First-principles data

v2-sregTM gives rhombohedral H₆VO₃F₃ in R3m (at 1.5 GPa) a largest spin moment on one atom of 1.823 μB.